Calculated properties

crystal; space group; system; functional; remark; result; measured
HfPd5; F-43m; -; PW91; -; N(E) within ~0.2 eV of EF 0.709 states/eV per atom; -
Nb2VRe; P2/m; -1% uniaxial strain along [010]; PET-OMat-S (machine-learned potential); without LO-TO splitting; highest optical phonon frequency at Γ 279 1/cm; -
LaYB6C6; #160; -; PBEsol; -; N(E) within ~0.4 eV of EF 0.200 states/eV per atom; -
Sr3ZrOsO7; #107; -; PBEsol; -; "unit-cell edge length a 4.000 Å; c-axis lattice parameter 20.70 Å; crystallographic density Dx 6.580 g/cc; average nearest-neighbour interatomic distance 2.141 Å"; -
TiWCN; #156; -3% axial strain in the [0001] direction; rSCAN; -; "N(E) within ~0.2 eV of EF 0.163 states/eV per atom; Fermi-surface average of vF 2.470 10⁵ m/s; degree of spin polarisation around EF -17.79 %; largest local magnetic moment (spin contribution) 0.546 Bohr magnetons"; -
CaZn2PSb; Pmmm; -; PBEsol; -; "unit-cell edge length a 3.767 Å; lattice parameter b 5.350 Å; c-axis lattice parameter 5.500 Å; crystallographic density Dx 4.848 g/cc; average nearest-neighbour interatomic distance 2.581 Å"; -
EuPdTl; #62; -; PBE+U; -; formation energy -0.55 eV/atom; -
Rb4TiPtBr12; #164; -; PBEsol; -; electron band mass 0.75 m_e; -
HfSSe; #12; -; r²SCAN+D3(BJ); -; direction-averaged hole mass mh (harmonic mean) 0.283 m_e; -
ordered Cd0.5Zn0.5O; #115; lattice parameters set to MgZnO2 values; PBE; -; "average nearest-neighbour interatomic distance 1.953 Å; average nearest-neighbor distance at the 4-coordinate Cd site 2.100 Å"; -
NbPtS4; -; sheet, +2.4% biaxial strain in its plane; vdW-DF-C09; doubtful: the average over energy may be far from the value at the Fermi level itself, and can even change the other way; N(E) within ~0.2 eV of EF 0.580 states/eV per atom; -
TiMo2; #139; -; EAM (force field); without LO-TO splitting; highest optical phonon frequency at Γ 273 1/cm; -
Zr3Se5S; -; sheet; HSE03; -; conduction band minimum below the vacuum level 4.99 eV; -
ordered Sn1.5Ge0.5C; #119; -0.75% axial strain in the [110] direction; RPBE; -; cell volume per atom 21.3 Å³ per atom; -
HFeSe2; #58; under biaxial strain of +2.4% in the (001) plane, other dimensions fixed; PW91; -; largest local magnetic moment (spin contribution) 1.085 Bohr magnetons; -
ordered Sn0.125Si0.875; #38; -; GFN1-xTB (tight binding); -; cell volume per atom 23.0 Å³ per atom; -
InAlSe3; P63/mmc; -; revPBE+D3(BJ); -; cell volume per atom 23.7 Å³ per atom; -
ordered Mg0.5Zn0.5Sn2O5; #38; -1% equibiaxial strain in (001); PBEsol; -; cell volume per atom 13.0 Å³ per atom; -
ScTaO4; P-4m2; -; RPBE; -; formation energy -2.85 eV/atom; -
VTa2NbC4; #25; -0.75% axial strain in the [100] direction; r²SCAN+rVV10; -; cell volume per atom 10.6 Å³ per atom; -
Zr2Fe2AsI; #160; -; MACE-MPA-0 (machine-learned potential); -; formation energy -0.25 eV/atom; -
ScYN2; #123; -; PBEsol; -; single-crystal elastic constant C44 141.6 GPa; -
V2CP; #123; -; PBE; -; "crystallographic density Dx 5.222 g/cc; average nearest-neighbour interatomic distance 2.254 Å; unit-cell edge length a 3.197 Å; c-axis lattice parameter 4.508 Å; average nearest-neighbor distance at the 6-coordinate P site 2.258 Å"; V2CP (P63/mmc): density 5.38 g/cm³ (theoretical density from lattice parameters)
Co3Au3Sn2; P-6m2; +3% biaxial strain in the (0001) plane; PET-OMat-S (machine-learned potential); -; cell volume per atom 16.9 Å³ per atom; -
ZrPtSi; #216; lattice parameters set to TiPtSi values; optB88-vdW; -; "Voigt-Reuss-Hill Poisson ratio ν_VRH 0.368; longitudinal sound velocity vl (polycrystalline) 5.888 km/s; vt (polycrystal) 2.690 km/s; Debye characteristic temperature from elastic data 350.2 K"; -
TaCrN2; #123; -; PET-OMat-S (machine-learned potential); -; cell volume per atom 9.9 Å³ per atom; -
W4S7Se; P3m1; +2.4% uniaxial strain along [1-100]; r²SCAN+rVV10; -; calculated energy gap 0.79 eV; -
cubic Cs2SnBr6; -; -; HSEsol; -; calculated energy gap 2.33 eV; -
Co2TlF6; P1; -; PBE+U; -; formation energy -2.20 eV/atom; -
Pt3NiGeSi3; #6; -; MACE-MPA-0 (machine-learned potential); -; "Hill shear modulus 66.11 GPa; modulus of elasticity (Hill average) 175.7 GPa; Voigt-Reuss-Hill Poisson ratio ν_VRH 0.329; longitudinal sound velocity vl (polycrystalline) 4.809 km/s; vt (polycrystal) 2.429 km/s; Debye characteristic temperature from elastic data 330.0 K"; -
Hf3NbO8; #115; -; MACE-MPA-0 (machine-learned potential); -; cell volume per atom 11.2 Å³ per atom; -
BaPbLaPO6; #216; +2% equibiaxial strain in (001); PBEsol; -; cell volume per atom 13.8 Å³ per atom; -